Simulation summary

1. BeHg₃Te₄ (space group P4̄m2, No. 115): GGA-PBEsol shear modulus (Hill average) 16.95 GPa, Young's modulus (Hill average) 45.25 GPa, elastic constant C11 69.88 GPa, elastic constant C12 26.84 GPa, elastic constant C13 38.86 GPa, elastic constant C33 62.19 GPa